DFT results

At the ωB97M-V//ωB97X-D3(BJ) (ωB97X-V for some structures) level, the gas-phase formation of WO(SiHCl2)Cl3 and HCl from WOCl4 and SiH2Cl2 by silylation shows an Eckart transmission coefficient for the highest-energy transition state at 100 °C of 1.9, an Eckart transmission coefficient for the highest-energy transition state at 200 °C of 1.5, an Eckart transmission coefficient for the highest-energy transition state at 300 °C of 1.3 and an Eckart transmission coefficient for the highest-energy transition state at 400 °C of 1.2. According to r²SCAN-D4//ωB97X-D3(BJ), the gas-phase dissociative ionization e⁻ + TaCl3(NMe2) → TaCl2(NMe2) + Cl⁺ + 2 e⁻ (remark: not checked against measurements; a ground state's spin is unsure) has a thermochemical reaction threshold ΔE(0 K) of 17.70 eV. According to scalar-relativistic r²SCAN, an isolated system of one neutral gallium atom and one neutral niobium atom (lowest-lying state found, rV(r)/(Z_1Z_2) in atomic units) (remark: not checked against measurements) has a Coulomb screening factor for atoms 2.2 Å apart of -0.000171 and a Coulomb screening factor for atoms 2.4 Å apart of -0.000269. According to r²SCAN+rVV10, the etch step (*O)3TiF + HF(g) → (*O)2TiF2···*OH (HF adding across the Ti-O back bond; Ti in place of the reacting Si atom) on α-cristobalite SiO2 cut along the (101) plane and hydroxylated to 4.9 Q³ Si–OH groups per nm² (supercell cross-section 1.63 nm²) (remark: charges from the smooth valence density) has a net Bader charge on the atoms originating from the gas at the transition state of -0.03 e and a total QTAIM charge of the gas-derived atoms with the reaction products adsorbed of 0.04 e.